compound, system, functional, remark, result
"SiO2(101) (α-cristobalite, 4.9 NH2/nm²)", "band of the symmetric C-H stretch of CH3 bonded to Si (3 modes per cell) at the reacting site after the step N-H* + SiMe3(NMe2) → N-SiMe3* + HNMe2, A_cell = 1.6 nm²", r²SCAN+rVV10, one of several forms of this termination; the product may have lower forms, average length of the stretching bonds 1.094 Å; longitudinal Cartesian force constant between the bonded atoms 30.0 eV/Å²
silicon (100) surface in the 2×1 reconstruction with one hydrogen atom at each end of every dimer, "etch step (*O)(*Si)(*SiH)SiF + HF(g) + H2O(g) → (*O)(*SiH)SiF2 + *SiH + H2O(g) (HF breaking the Si-Si back bond, with H2O as the proton's relay; O inserted in one of its back bonds), 1.18 nm² slab model", r²SCAN+rVV10, -, equilibrium length of the product's new Si-F bond 1.59 Å; equilibrium length of the product's new Si-H bond 1.47 Å
"TiN (100), bare", "reaction MoCl5 → MoCl4* + Cl* at a full inhibitor layer of butyltrihydroxysilane (bound by Si(nBu)(OH)3 → SiC4H11O3* + ½ H2; 5.6 per nm²), less one molecule per cell,, surface cell area 1.78 nm², p = 10 Pa", transition-state theory on r²SCAN+rVV10, "not checked against measurements; a product has no bond to the surface, and might desorb; an unconfirmed saddle; with estimated vibrations", "decadic logarithm of the reverse reaction rate constant, k in s⁻¹, at 400 °C 4.8"
perovskite SrTiO3 with 1 Zr for Ti in 4 formula units, "(001) film clamped to the lattice of LaNiO3, space group P4, pseudocubic axes a ≤ b, single domain at 0 K and fixed strain", PBEsol, "the same calculation in r2SCAN+rVV10 missed its lab check; for one orientation of the dopants; the cell is polar, so this may be a frozen ferroelectric's response; r2SCAN+rVV10 missed a lab check of how strain shifts anatase's soft mode; omits the quantum motion that keeps real SrTiO3 non-polar", electric-field-induced polarisation at 1 MV/cm along the softer of the two film-normal directions 4.10 μC/cm2; stored energy density at an out-of-plane field of 1 MV/cm in the softer direction 2.07 J/cm³